First-principles data

## gas-phase dissociative ionization e⁻ + SnMe3(OH) → SnMe3⁺ + OH + 2 e⁻
r2SCAN-D4//ωB97X-D3(BJ) results
remark: not checked against measurements
thermochemical onset at 0 K: 10.34 eV

## one Kr atom on free-standing monolayer h-BN with a triangular nine-atom hole (six B and three N) whose 9 rim atoms each carry one H, at the transition state for passing through
r2SCAN+rVV10 results
remark: within the noise
highest harmonic wavenumber of the guest with the sheet frozen: 93 cm-1
guest harmonic frequency ω (mode 2 in descending order, sheet held rigid): 78 cm-1
real wavenumber along the path with the sheet held still: 3 cm-1

## clean Si0.25Ge0.75(001)-2×1, band of the Si-H stretch of SiH bonded to two Cl and Si (one mode per cell) at the reacting site after the step SiH2Cl2(g) → SiHCl2* + H* (at the two atoms of one dimer (bare Si and bare Si)), 2.5 nm² cell
rev-vdW-DF2 results
remark: the product may have lower forms
harm. freq.: 2132 cm-1

## gaseous SnH3(NHMe)⁺, doublet, cation of: trihydrido(methylamido)tin
ωB97X-D3(BJ) results
r(Sn-H) (center to ligand): 1.681 Å
distance between Sn and N: 2.182 Å
smallest hydrogen–tin–hydrogen angle: 117 deg
widest H–Sn–H angle: 118 deg
smallest ∠(H–Sn–N): 98 deg
maximum H-Sn-N angle: 100 deg

## a-TiO2 with an OH site density of 4.1 sites/nm², MoO2Cl2 adsorbed on a full inhibitor layer of 3-hexyne (bound by hexyne + H* → C6H11*; 2.7 per nm²), 1.46 nm² cell
r2SCAN+rVV10 results
remark: not checked against measurements; one patch of a glass that a learned potential made
energy of molecular adsorption, with negative values meaning bound: -0.75 eV

## a-Si3N4 with 4.3 NH2 and 4.3 NH groups per nm² after chemisorption of Mo(cht)(CO)3 as Mo(cht)(CO)2* with loss of CO, reaction Mo(cht)(CO)2* + H2 → MoH(CO)2(cht·H)*, 1.16 nm² cell, gas at 10 Pa
transition-state theory on HSE06-D3(BJ)//r2SCAN+rVV10 results
remark: not checked against measurements; a lower path may exist; its edge-sharing tetrahedra may be unusually reactive; one patch of a glass that a learned potential made; the slab has a lower form
log10 of the rate constant from the adsorbed state in s⁻¹ at 250 °C: -0.1

## gas-phase reaction MgCpPh → MgCp + Ph
a collision-limit estimate on CCSD(T)//PBE0-D3(BJ) results
remark: not checked against measurements
upper bound on log10(k∞/s⁻¹) at 200 °C: -16.7
upper bound on log10(k∞/s⁻¹) at 300 °C: -10.7
upper bound on log10(k∞/s⁻¹) at 400 °C: -6.5

## gaseous Nb(NtBu)Cl, name: (tert-butylimido)chloroniobium
binary-encounter-Bethe (BEB) theory on Hartree-Fock orbitals with an ωB97M-V threshold results
remark: not checked against measurements; Hartree-Fock's electronic state may differ from DFT's
rate coefficient for ionization by electron impact (Maxwell–Boltzmann distribution, k_BT_e = 2 eV): 9e-16 m³/s
rate coefficient for ionization by electron impact (Maxwell–Boltzmann distribution, k_BT_e = 3 eV): 5.6e-15 m³/s
rate coefficient for ionization by electron impact (Maxwell–Boltzmann distribution, k_BT_e = 5 eV): 3.1e-14 m³/s
rate coefficient for ionization by electron impact (Maxwell–Boltzmann distribution, k_BT_e = 10 eV): 1.5e-13 m³/s